Calculated properties

We ran LDA on a neutral bromine monovacancy (V_Br) (next to 1 Hg) in Cs₂PtHgBr₆ [I4/mmm] (relative to the pure elements, supercell of 30 atoms) (remark: doubtful: it includes the strain energy of another functional's geometry) and found that its formation energy E_f is 2.6 eV.

When a gold dopant on a mercury site (Au_Hg) in Mg₃Cd₂HgS₆ [P3m1] (1 out of 4) is calculated with r²SCAN+D4 (remark: doubtful: the moment doesn't fit the electron count, so bands are partly filled on this k-mesh), the calculated widest gap in the density of states around EF is 1.063 eV and the calculated E_gap (HOMO-LUMO) is 0.000 eV.